clean Cu(111) surface, surface Cu atom (bonded to 9 Cu, and to Cl of the adsorbate; 0.1 Å above the adsorbate-free surface's top heavy atom; one of 4 alike) beside reacted Si2Cl6 (split into Cl5Si2 (on Cu) and Cl (on Cu)), coverage 1.14 per nm²
functional: r2SCAN on r2SCAN+rVV10 geometries
remark: other products may be lower
ground-state Bader charge of Cu: 0.07 e
QTAIM charge of Cu in the presence of the core hole, including the hole's charge: 0.56 e